DFT results

DFT (r2SCAN) gives the sodium iron arsenide Na3FeAs2 (space group Ibam, orthorhombic) an average volume per atom of 23.0 A^3/atom.